When Rb8SeSTe2 in P2/m is calculated with SCAN+rVV10, the theoretical electronic band gap is 2.02 eV.